First-principles data

## monoclinic ScLaSi2O7 (space group C2, no. 5), with the lattice vectors of LaLuSi2O7
revTPSS results
remark: doubtful
hole conductivity effective mass (directional harmonic mean): 2.110 m0

## orthorhombic NbPb2ScO6 (space group Amm2, no. 38)
RPBE results
hole conductivity effective mass (directional harmonic mean): 0.655 m0

## rhombohedral Cd5S4Se (space group R3m, no. 160)
PBE+D3 results
hole conductivity effective mass (directional harmonic mean): 0.320 m0

## YSc4InN6 (space group Cm), -4.5% uniaxial strain along [010]
r²SCAN results
hole conductivity effective mass (directional harmonic mean): 0.472 m0
strain energy: 28.07 meV atom⁻¹
uniaxial stress σ (positive in tension): -17.00 GPa